Calculated properties

According to a mean-field microkinetic model on RPBE//rev-vdW-DF2 (worse than guessing on published processes), thermal Rh ALD on Rh(111) (RhF6/purge/AlH3(N(CH3)3)/purge) (doses: 10 Pa for 2 s then 100 Pa for 10 s, with 5 s purges) (remark: this model missed its lab check; the cycles deposit an excess of the co-reactant's metal, off the film's composition, with solid C favoured; the co-reactant alone keeps depositing its own metal) has a net Rh growth per cycle (300 °C) of 3.9 atoms/nm².